crystal  space group  functional  result
Cu2MgSiSeS3  Cm  r²SCAN  rms displacement along one axis at 298 K (Cu) 0.125 Å; rms displacement along one axis at 298 K (Mg) 0.115 Å; rms displacement along one axis at 298 K (Si) 0.085 Å; rms displacement along one axis at 298 K (Se) 0.095 Å; rms displacement along one axis at 298 K (S) 0.094 Å
AgCd2GaSe2S2  Cm  r²SCAN+rVV10  rms displacement along one axis at 298 K (Ag) 0.195 Å; rms displacement along one axis at 298 K (Cd) 0.161 Å; rms displacement along one axis at 298 K (Ga) 0.120 Å; rms displacement along one axis at 298 K (Se) 0.140 Å; rms displacement along one axis at 298 K (S) 0.132 Å
Cd2FeGeO4  P1  r²SCAN+U  rms displacement along one axis at 298 K (Cd) 0.115 Å; rms displacement along one axis at 298 K (Fe) 0.100 Å; rms displacement along one axis at 298 K (Ge) 0.078 Å; rms displacement along one axis at 298 K (O) 0.102 Å
HgZn2O3  Fdd2  r²SCAN  rms displacement along one axis at 298 K (Hg) 0.144 Å; rms displacement along one axis at 298 K (Zn) 0.104 Å; rms displacement along one axis at 298 K (O) 0.107 Å
CaMo3(BO3)4  C2  r²SCAN+U  rms displacement along one axis at 298 K (Ca) 0.092 Å; rms displacement along one axis at 298 K (Mo) 0.060 Å; rms displacement along one axis at 298 K (B) 0.073 Å; rms displacement along one axis at 298 K (O) 0.088 Å